Calculated properties

| crystal | symmetry | system | theory | remark | E_surf [J/m^2] |
|---|---|---|---|---|---|
| monoclinic CoSb₂ | - | (001) slab, d_slab = 5.8 Å | PBE | - | 0.71 |
| Na₂TaNbO₆ | No. 148 | (11-20) slab, d_slab = 11.0 Å | PBEsol | - | 1.02 |
| B1 PbTe | - | (001) slab, d_slab = 9.7 Å | SevenNet-0 (machine-learned potential) | - | 0.16 |
| WMoN2 | P-6m2 | (11-20) surface, 7.1 Å film | PBE | doubtful: it includes the strain energy of another functional's geometry | 1.91 |
| Ba2PdO3 | Immm | (100) surface, 9.7 Å film | PET-MAD-S 1.6 (machine-learned potential) | - | 1.28 |
| CrSb2 | Pnnm | (001) surface, 6.3 Å film | MACE-MPA-0 (machine-learned potential) | - | 0.68 |
| W₂MoTaN₄ | No. 156 | (11-20) slab, d_slab = 7.2 Å | SevenNet-0 (machine-learned potential) | - | 1.38 |
| HfVN₂ | No. 187 | (11-20) slab, d_slab = 5.3 Å | PET-OMat-S (machine-learned potential) | - | 1.32 |
| Mn2NiAg | P4/mmm | (110) surface, 8.1 Å film | PW91 | doubtful: it includes the strain energy of another functional's geometry | 1.49 |
| TiSiC₂ | No. 186 | (10-10) slab, d_slab = 13.8 Å | LDA | doubtful: it includes the strain energy of another functional's geometry | 2.06 |
| hexagonal TaSi₂ | - | (0001) slab, d_slab = 6.5 Å | PET-OMat-S (machine-learned potential) | - | 1.97 |
| MgZn₃S₂Se₂ | No. 156 | (11-20) slab, d_slab = 8.0 Å | MACE-MPA-0 (machine-learned potential) | - | 0.31 |
| matlockite-type SrFBr | - | (100) slab, d_slab = 10.5 Å | PBEsol | - | 0.48 |
| L11 PtPd | R-3m | (11-20) surface, 8.4 Å film | LDA | doubtful: it includes the strain energy of another functional's geometry | 2.61 |
| YSc₃In₂N₆ | No. 12 | (100) slab, d_slab = 4.9 Å | PET-OMat-S (machine-learned potential) | - | 2.07 |
| rock-salt PbSe | - | (001) slab, d_slab = 9.3 Å | WC | doubtful: it includes the strain energy of another functional's geometry | 0.29 |
| Ga₃Al₂P₄As | No. 44 | (100) slab, d_slab = 7.9 Å | SCAN | doubtful: it includes the strain energy of another functional's geometry | 0.92 |
| La₂HgPbSi₂ | No. 44 | (010) slab, d_slab = 6.8 Å | LDA | doubtful: it includes the strain energy of another functional's geometry | 0.94 |
| hawleyite (CdS) | - | (110) slab, d_slab = 8.4 Å | PET-OMat-S (machine-learned potential) | - | 0.35 |
| MnP-type PtSi | - | (010) slab, d_slab = 7.2 Å | r²SCAN | doubtful: it includes the strain energy of another functional's geometry | 1.59 |
| B1 InN | - | (001) slab, d_slab = 14.1 Å | PBEsol | doubtful: it includes the strain energy of another functional's geometry | 0.96 |
| rutile-type IrO₂ | - | (001) slab, d_slab = 4.8 Å | PBE | - | 2.52 |
| ferroelectric LiTaO₃ | No. 161 | (11-20) slab, d_slab = 7.7 Å | PBE | doubtful: it includes the strain energy of another functional's geometry | 1.28 |
| zinc-blende AlP | - | (110) slab, d_slab = 7.7 Å | PBEsol | - | 0.99 |